DFT results

Crystal, Symmetry, Case, Functional, Remark, Result
gaseous RhMeF, -, name: fluoro(methyl)rhodium, ωB97X-D3(BJ), -, interatomic distance d(Rh-C) 1.965 Å; interatomic distance d(Rh-F) 1.890 Å; angle subtended at Rh by C and F 106 degrees
GaAs (gallium monoarsenide), F4̄3m, "intrinsic stacking fault (ISF) on (111), 2% in-plane biaxial tension (strain)", LDA on r²SCAN geometries, not checked against measurements, planar fault energy 67.2 mJ/m²
wurtzite zinc monoxide, P6₃mc, "P(O) defect, N_defect = 1e20 cm^-3, charge state -1, free-carrier scattering omitted", HSE06 (partly with r²SCAN force constants) + T-matrix and Boltzmann transport, the same calculation in r2SCAN missed its lab check on dopants that give free carriers; the change in the bonds probably reaches beyond the atoms calculated; the longest shear waves are probably too slow, ⟨τ_ph-def⁻¹⟩ at 0.5 THz (mass difference only) 0.00056 ns⁻¹; ⟨τ_ph-def⁻¹⟩ at 1 THz (mass difference only) 0.0081 ns⁻¹
non-crystalline In–Ga–Zn oxide with [In]:[Ga]:[Zn] = 2:1:3, -, "O atom (neighbours Zn at 1.88 Å (which has 4 O), Zn at 1.93 Å (3 O), In at 2.13 Å (6 O); 2.49 Å from the defect) at interstitial H (charge 0; as H on metal; nearest metals Zn at 1.6 Å, Zn at 1.7 Å, Zn at 1.9 Å, Zn at 3.2 Å and Zn at 3.2 Å)", HSE06 on r²SCAN geometries, a learned potential made the glass; the structure isn't a minimum in HSE06; this form is never the stable one in HSE06, s-channel spin population in the atom's projector augmented-wave sphere 0.004 electrons; p-projected spin density integrated over the atomic PAW sphere 0.090 electrons
reaction SiH4* + Cl* → SiH3* + HCl* on Ni/Si-terminated NiSi(010) (axes b < a < c), -, -, harmonic transition-state theory on rev-vdW-DF2, this method missed its lab check on barriers; a pose with a barely broken bond is lower, "log10(k_rev/s⁻¹) at 300 °C, per site at unit coverages 10.6"
GeO2 on Ge(110), -, O atom (bonded to 2 Ge at 1.74 Å with an angle of 143°; 5.6 Å into the amorphous GeO2 from the interface) in a stack, PBEsol ΔSCF on HSE06 geometries, atoms' shifts narrowly missed their lab check; one small model of the interface, O 1s BE shift (reference: mean peak position inside the amorphous GeO₂ film) 0.05 eV; initial-state component of the oxygen 1s chemical shift from the mean peak position inside the amorphous GeO₂ -0.02 eV; final-state term of ΔE_B(O 1s) relative to the mean line inside the a-GeO₂ 0.07 eV
a free-standing (100) film of 6 cation layers cut from polar orthorhombic (Pca21) ZrO2, -, "polar axis c, with 1 × (O replaced by NH) on each face per 26 Å² cell", LDA on r²SCAN+rVV10 geometries, not checked against measurements; sensitive to the arrangement of H, absolute value of the vacuum-level discontinuity across the film 0.00 eV
gas-phase dissociative ionization e⁻ + ZnMe2 → ZnMe⁺ + CH3 + 2 e⁻, -, -, PBE0-D3(BJ)//ωB97X-D3(BJ), not checked against measurements, thermochemical threshold E_th(0 K) 10.35 eV
the reaction SiHCl2* → SiCl2* + H* on Si-terminated Mo5Si3(110), -, -, r²SCAN+rVV10//rev-vdW-DF2, the same calculation in rev-vdW-DF2 missed its lab check, transition-state energy relative to the adsorbed reactant 0.77 eV
the reaction RuO(MeCp)* → Ru(MeCp)* + O* on Ru(0001), -, -, rev-vdW-DF2, this method missed its lab check, transition-state energy relative to the adsorbed reactant 0.16 eV
gaseous Cd(NH2)2, -, -, PBE0-D3(BJ), -, "electric dipole moment 1.48 D; HOMO energy, E_HOMO -6.75 eV; calculated ε_LUMO − ε_HOMO 5.84 eV; ZPE correction to the electronic energy 129.8 kJ mol⁻¹; S°(298 K) 310 J/(mol K); harmonic frequency of the strongest IR band 538 cm^-1"
zinc-blende CdS, F-43m, "Sb on S's site, in the growth that favours it most, with chemical potentials relative to the elements of -0.21 eV for Sb and -1.61 eV for S", r²SCAN with HSE06 band edges + a polaron self-interaction correction, not checked against measurements, "defect formation energy ΔH_D,q (q = 0, E_F = E_V) 1.45 eV; formation energy with the Fermi level at midgap 1.45 eV"
amorphous Al₂O₃ with 7.2×10¹⁴ OH/cm², -, "bis(ethylbenzene)molybdenum adsorbed, lateral cell area: 2.22 nm²", HSE06-D3(BJ)//r²SCAN+rVV10, not checked against measurements; one patch of a glass that a learned potential made; the slab has a lower form, "energy of molecular adsorption, with negative values meaning bound -1.27 eV"
an isolated pair of neutral Br and La atoms, -, "lowest electronic state found, relative to the separate atoms", scalar-relativistic Hartree-Fock, not checked against measurements, V(r = 1.3 Å) 83.27 eV; V(r = 1.4 Å) 57.79 eV; V(r = 1.5 Å) 40.03 eV; V(r = 1.6 Å) 27.15 eV; V(r = 1.8 Å) 11.53 eV; V(r = 2 Å) 3.466 eV
otherwise H-passivated Si(001)-2×1 surface with Ge as the topmost atomic layer, -, "reaction SiHCl* → Si* + HCl(g) (elimination from an adsorbed fragment; the group's Cl leaves with one of its own H atoms) bridging the two atoms of one dimer (Ge and Ge), 2.36 nm² slab cell", HSE06-D3(BJ)//r²SCAN+rVV10 with a ωB97M-V cluster correction, not checked against measurements, "activation energy 2.78 eV; energy barrier of the reverse surface reaction, from adsorbed products 0.62 eV"
"a single Rh adatom at an A step (with a square microfacet), with In in every second site of its edge, of Rh(111)", -, -, transition-state theory on r²SCAN+rVV10 with PBEsol's prefactor, this method missed its lab check on barriers; the slab's magnetism may be an artefact; the added element's arrangement is assumed, Γ_hop per path on the terrace at 25 °C 1.9e+09 s⁻¹; Γ_hop per path on the terrace at 100 °C 7.9e+09 s⁻¹; Γ_hop per path on the terrace at 250 °C 4e+10 s⁻¹; Γ_hop per path on the terrace at 400 °C 9.7e+10 s⁻¹